{"formula": "SiO2 on the Si3N4 substrate", "case": "N atom (bonded to 1 H at 1.03 Å and 3 Si at 1.81 to 2.06 Å; 4.8 Å from the defect's centre; 3.2 Å into the amorphous Si3N4 from the interface) at an N vacancy (charge +1; 5.8 Å into the amorphous Si3N4 from the interface) in a stack", "xc": "PBEsol ΔSCF on HSE06 geometries", "remark": "atoms' shifts narrowly missed their lab check; one small model of the interface; atoms move off their sites", "core-level N 1s binding-energy shift (relative to the mean line inside the amorphous Si3N4 without the defect) [eV]": 2.30, "initial-state part of the N 1s shift (relative to the mean line inside the amorphous Si3N4 without the defect) [eV]": 2.45, "final-state (screening) part of the N 1s shift (relative to the mean line inside the amorphous Si3N4 without the defect) [eV]": -0.15}
{"formula": "wurtzite GaN", "case": "silicon-for-gallium substitution neighboring hydrogen at an interstitial site, charge 0, atom: N with 1 Si at 1.93 Å and 3 Ga at 2.00 Å, 1.9 Å from the defect", "xc": "PBEsol ΔSCF on r2SCAN geometries", "remark": "such values missed their lab check", "core-level N 1s binding-energy shift (relative to the perfect crystal) [eV]": 0.17}